DFT results

Crystal	Space group	Method	Average volume per atom [A^3/atom]
Al<sub>2</sub>Ga<sub>2</sub>InP<sub>5</sub>	C222	SevenNet-l3i5 (machine-learned potential)	21.9